## ZnIr2Mg3Si2 [P3m1], neutral Ir vacancy (site 2 of 2), 32-atom cell, from the pure elements
PET-MAD-S 1.6 (machine-learned potential) results
formation energy: 3.65 eV

## BrCl [Cmcm], neutral H interstitial, 32-atom cell, Br-rich
rev-vdW-DF2 results
formation energy: 0.88 eV